We ran HSE06 on Ta on Zr's site in ZrSiO4 in I41/amd (remark: the carriers may be the host's own; a charge may not be stable; this method missed its lab check) and found that its lowest stable defect charge state is -1 e. We ran r2SCAN+rVV10 with HSE06 band edges on the Pd_Zn defect in ZnMgSe2 in P-4m2 (chemically ordered alloy) (remark: a charge may not be stable) and found that its lowest stable defect charge state is -2 e.